Formula  Space group  Method  Result
triclinic Rb₃VF₆  No. 2  r2SCAN+U  site moments (V) 1.54 μB
Sc6CrS8  I4/mmm  r²SCAN  site moments (Cr) 3.35 μB
orthorhombic Ce₂OSe₂  No. 72  r²SCAN  site moments (Ce) 0.93 μB; site moments (O) -0.03 μB
rhombohedral LiVF₃  No. 161  r2SCAN+U  site moments (V) 2.28 μB
RbNbF5  C2/c  r²SCAN  site moments (Nb) 0.47 μB
orthorhombic Mo₂MnB₂  No. 71  r²SCAN  site moments (Mo) -0.04 μB; site moments (Mn) 2.21 μB
rhombohedral Cs₃NaU₃S₈  No. 166  r2SCAN+rVV10  site moments (U) 1.92 μB
monoclinic Li₂CrTiSe₄  No. 10  r²SCAN  site moments (Cr) 3.05 μB; site moments (Ti) 0.81 μB